1. fluorinated bixbyite In2O3(111), with 10.1 F per nm², surface In atom (bonded to 3 F and 3 O; 1.8 Å below the surface's top heavy atom): r2SCAN ΔSCF on r2SCAN+rVV10 geometries (remark: its lab check passed, but had no case like this; one of several forms of this termination; its calibration, in a metal, may not carry over) E_B(In 3d5/2) (E_vac = 0, calibrated to one experimental line) 450.61 eV